Simulation summary

DFT-r2SCAN run on LuPt2Si2 (lutetium platinum silicide) [P4/nmm], (100)-oriented surface, LuPt2Si2-terminated, with LuPt2Si2 beneath finished: vertical relaxation of surface lutetium (negative towards the centre of the slab) = -0.22 Å, vertical relaxation of surface silicon (negative towards the centre of the slab) = 0.14 Å